First-principles data

crystal & symmetry & system & method & remark & result \\
\hline
FeN$_4$ & P-1 & - & DFT (PBEsol) & - & density of states within about 0.2 eV of the Fermi level 0.334 states/eV per atom; spin polarisation near the Fermi level -47.20 %; largest spin moment on one atom 0.121 μB \\
Pt3In & P63/mmc & (0001) surface, 6.9 Å film & DFT (PBEsol) & doubtful & density of states within about 0.2 eV of the Fermi level 1.130 states/eV per atom \\
YAu$_2$ & I4/mmm & (001)-oriented surface, t$_{film}$ = 17.9 Å & HSE06 hybrid DFT & - & density of states within about 0.2 eV of the Fermi level 0.438 states/eV per atom \\
Ru3Ir & P-6m2 & (11-20) surface, 8.1 Å film & r2SCAN meta-GGA & - & density of states within about 0.2 eV of the Fermi level 1.365 states/eV per atom \\
Ta3Mo2Rh & Cmmm & (010) surface, 20.1 Å film & r2SCAN+SOC & - & density of states within about 0.2 eV of the Fermi level 0.644 states/eV per atom \\
MnFeGe & Pmmn & (010)-oriented surface, t$_{film}$ = 5.7 Å & HSE12s & - & density of states within about 0.2 eV of the Fermi level 0.230 states/eV per atom; spin polarisation near the Fermi level 34.49 %; largest spin moment on one atom 4.419 μB \\
FeCo$_5$Zn$_2$ & I4/mmm & - & MS1 & - & density of states within about 0.2 eV of the Fermi level 0.403 states/eV per atom; spin polarisation near the Fermi level -19.47 %; largest spin moment on one atom 2.770 μB \\
Sc$_6$ZnBi$_2$ & P-62m & (10-10)-oriented surface, t$_{film}$ = 20.2 Å & DFT (PBEsol) & - & density of states within about 0.2 eV of the Fermi level 1.617 states/eV per atom \\